Crystal & Case & Functional & Vacuum-level shift upon adsorption (vs. the adsorbate-free surface) [eV] \\
\hline
clean Si(100)-p(2×2) with buckled dimers & intact adsorbed tBuNH2, areal coverage of 0.85 per square nanometer & r2SCAN on r2SCAN+rVV10 geometries & -1.16 \\